Computed values

We ran HSE06 on LiAuP2 (Cc) and found that its computed band gap is 0.66 eV.
We ran r²SCAN on Zn$_3$AuPdRhZr$_3$ (P$\bar{6}$) and found that its energy of formation is -0.63 eV per atom.
When Ga$_2$ZnTe$_2$S$_2$ (C2) is calculated with r2SCAN+rVV10, the volume is 25.4 Å³ per atom.
We ran r2SCAN+U+rVV10 on CoTl$_2$Br$_4$ (P2$_1$/m) and found that its mean Bader basin volume (Tl) is 31.7 Å³, its mean Bader basin volume (Co) is 13.3 Å³ and its mean Bader basin volume (Br) is 36.4 Å³.